DFT results

- Ra2ScBiO6 (space group Fm-3m): LDA formation energy -2.77 eV per atom
- In2Ga2As3Sb (space group P3m1), at 1.5 GPa: GGA-PBEsol (remark: without LO-TO splitting) highest zone-center phonon 251 cm⁻¹
- Zr<sub>2</sub>PdAu<sub>3</sub> (space group P4mm): MACE-MPA-0 (machine-learned potential) lowest optical phonon at the zone centre (negative if imaginary) 69.48 cm⁻¹
- half-Heusler MgPtSb (space group F-43m): r²SCAN volume 20.7 Å³ per atom